formula; space group; case; functional; remark; result
Hf3Co2Cu(1 1 0) slab; P4/mmm, #123; 6.7 Å film; HSE06 hybrid DFT; doubtful: it includes the strain energy of another functional's geometry; surface energy per unit area 1.69 J/m²
In3Te4; R-3m; Al substituting for In (site 1 of 2), 1 in 12; r2SCAN+D3(BJ); -; "lattice constant a 4.268 Å; unit-cell edge length c 40.74 Å; average distance from the dopant site to its 6 nearest neighbors 2.877 Å; relative variation of the volume per atom -1.050 %"